Computed values

With PET-MAD-S 1.6+D3(BJ) (machine-learned potential), we obtain for ordered CsRb<sub>0.5</sub>K<sub>0.5</sub>ClF (P2/m, #10) (remark: doubtful: the cell and its end members may not have kept one structure) a Cs<sub>2</sub>RbKF<sub>4</sub>–Cs<sub>2</sub>RbKCl<sub>4</sub> mixing energy (P2/m endmembers as reference) of 111.8 meV atom⁻¹.